{"compound": "RbIn9As8Te2", "space_group": "P-4m2", "method": "HSE06 hybrid DFT", "calculated band gap [eV]": 0.5}
{"compound": "Sr4YBiSe4", "space_group": "I4/m", "method": "r2SCANh", "volume [Å³ per atom]": 31}